compound & symmetry & functional & remark & formation energy per atom [eV atom⁻¹] \\
\hline
In$_{5}$AlP$_{6}$ & #115 & r²SCAN & doubtful: it includes the strain energy of another functional's geometry & -0.42 \\
Sr$_{2}$Ti$_{2}$Sb$_{2}$OF$_{2}$ & #139 & BLYP & - & -2.32 \\
HfNb$_{3}$Si$_{4}$ & #6 & GGA-PBEsol & - & -0.70 \\
ordered HfS$_{0.5}$Se$_{1.5}$ & #156 & rev-vdW-DF2 & - & -1.44 \\